First-principles data

Formula & Space group & System & Functional & Remark & Energy per atom referenced to the Pm-ordered phase with 57% unlike pairs [meV/atom] \\
\hline
BaSrCuAsO & Pm, No. 6 & ordered Pm structure with 64% unlike-atom pairs & hybrid DFT (HSE06) & doubtful: a label or description may not fit the structure that was computed & 5.141 \\